Calculated properties

compound, system, theory, remark, result
gas-phase formation of Hf(SiHCl₂)F₃ and HF from HfF₄ and SiH₂Cl₂ by silylation, -, CCSD(T)//ωB97X-D3(BJ), "not checked against measurements; the saddle lies below the separated products; its basis overbinds saddles with such heavy atoms, so the barrier is probably too low", activation enthalpy ΔH‡ at 298 K for the singlet pathway from isolated reactants 201.9 kJ/mol
the gas-phase reaction Hacac → CH3C(O)CHCCH2 + H2O, Hacac: acetylacetone (enol), r2SCAN-D4//PBE0-D3(BJ), the same calculation in ωB97M-V missed its lab check on main-group barriers, single-step activation enthalpy at 298 K 367.6 kJ/mol
gas-phase reaction SiEt4 + H2O → SiEt3(OH) + C2H6, -, r2SCAN-D4//PBE0-D3(BJ), not checked against measurements; the barrier from the reactants' complex may be much higher, single-step enthalpy barrier at 298 K from separated reactants 189.1 kJ/mol
bimolecular gas-phase addition step HCl + MoO₂Br₂ → MoO(OH)Br₂Cl, -, CCSD(T)//ωB97X-D3(BJ), "not checked against measurements; part of the path wasn't followed, so the barrier may be higher; its basis overbinds saddles with such heavy atoms, so the barrier is probably too low", activation enthalpy ΔH‡ at 298 K for the singlet pathway from isolated reactants 68.3 kJ/mol
the gas-phase reaction Al(CH3CH(CH2)CH3)I2 → AlHI2 + CH3C(CH2)CH3, -, r2SCAN+rVV10//PBE0-D3(BJ), the same calculation in ωB97M-V missed its lab check on main-group barriers; the saddle lies below the separated products, single-step activation enthalpy at 298 K 91.4 kJ/mol
the gas-phase abstraction CuCl + H → Cu + HCl, -, ωB97M-V//ωB97X-D3(BJ), this method missed its lab check on activation energies, "enthalpy of activation at 298 K (doublet pathway, from separated reactants) -31.1 kJ/mol"
bimolecular gas-phase exchange HfI₄ + SiH₂Cl₂ → HfClI₃ + SiH₂ClI, -, r2SCAN-D4//ωB97X-D3(BJ), not checked against measurements, activation enthalpy ΔH‡ at 298 K for the singlet pathway from isolated reactants 80.4 kJ/mol
gas-phase reaction Sn(OMe)2 → SnH(OMe) + HCHO, -, r2SCAN-D4//PBE0-D3(BJ), not checked against measurements; the saddle lies below the separated products, single-step enthalpy barrier at 298 K 148.1 kJ/mol
gas-phase reaction W(NEtMe)5 → W(NHMe)(NEtMe)4 + C2H4, -, ωB97M(2)//PBE0-D3(BJ), not checked against measurements, single-step enthalpy barrier at 298 K 236.1 kJ/mol
the gas-phase reaction CoCp(CO)2 + Si(CH3)(OSiH3)3 → Co(CH3)(CO)2 + Si(OSiH3)3(cyclo[CHCHCHCHCH]), second reactant: a molecular model of a methyl; surface modeled: a low-k organosilicate, r2SCAN-D4//ωB97X-D3(BJ), not checked against measurements, "ΔH‡ (298 K, triplet path, vs. separated reactants) 271.5 kJ/mol"
gas-phase ligand exchange Cu(acac)2 + SiH3N(CH3)2 → Cu(N(CH3)2)(acac) + SiH3OC(CH3)(CHC(CH3)(O)), acac: acetylacetonate, PW6B95-D3(BJ)//ωB97X-D3(BJ), not checked against measurements; the saddle lies below the separated products, "enthalpy of activation at 298 K (doublet pathway, from separated reactants) 66.0 kJ/mol"
gas-phase reaction Al(C2H5)2(EtCp) → Al(C2H5)2(CH3) + cyclo[C(CH2)CHCHCHCH], -, ωB97M-V//PBE0-D3(BJ), "this method missed its lab check on main-group barriers; a bond opens before this saddle, over an unknown barrier", single-step activation enthalpy at 298 K 202.7 kJ/mol
gas-phase reaction MoOF4 + Si(NH2)(OSiH3)3 → MoO(NHSi(OSiH3)3)F3 + HF, second reactant: a molecular model of an amino group on oxide; surface modeled: silicon oxynitride, PBE0-D3(BJ)//ωB97X-D3(BJ), not checked against measurements, activation enthalpy ΔH‡ at 298 K for the singlet pathway from isolated reactants 16.4 kJ/mol
gas-phase reaction SiH3OCH3 → SiHOCH3 + H2, -, PBE0-D3(BJ), the same calculation in ωB97M-V missed its lab check on main-group barriers, single-step activation enthalpy at 298 K 251.6 kJ/mol; Eyring activation entropy at 298 K and 1 bar (single step) 4 J/(mol K)
gas-phase reaction Si(CH3)3(NHSi(CH3)3) + Si(OH)(CH3)(OSiH3)2 → Si(CH3)(OSiH3)2(OSi(CH3)3) + Si(CH3)3(NH2), second reactant: a molecular model of a silanol beside a methyl; surface modeled: a low-k organosilicate, PW6B95-D3(BJ)//ωB97X-D3(BJ), not checked against measurements, activation enthalpy ΔH‡ at 298 K for the singlet pathway from isolated reactants 57.1 kJ/mol
SiHCl₃ + CH₃CH(CH₃)OH → SiHCl₂OCH(CH₃)₂ + HCl (gas-phase protonolysis), -, r2SCAN-D4//ωB97X-D3(BJ), the same calculation in ωB97M-V missed its lab check on activation energies, activation enthalpy ΔH‡ at 298 K for the singlet pathway from isolated reactants 31.2 kJ/mol